magnesium vanadium oxide (MgVO3) in Cmcm, no. 63, at 600 kelvin
functional: r2SCAN+U
κph ∥ a: 5.9 W/(m·K)
phonon thermal conductivity along b: 4.4 W/(m·K)
lattice thermal conductivity along the c axis: 6.3 W/(m·K)